When a free-standing (011) film of 8 cation layers cut from polar orthorhombic (Pca21) HfO2 (polar axis c, with 3 NH3 taken up on each face per 37 Å² cell) is calculated with r2SCAN on r2SCAN+rVV10 geometries (remark: not checked against measurements), the energy of the uncleaved crystal above the bulk monoclinic phase (space group P21/c) is 61.7 meV per cation.

We ran r2SCAN on r2SCAN+rVV10 geometries on a slab model of the orthorhombic Pca21 ZrO₂ (101) surface (free-standing, 8 cation layers) (c as the polar axis, uptake of 1 H₂O per surface in a 37 Å² cell) (remark: not checked against measurements) and found that its energy of the uncleaved crystal above the bulk monoclinic phase (space group P21/c) is 50.0 meV per cation.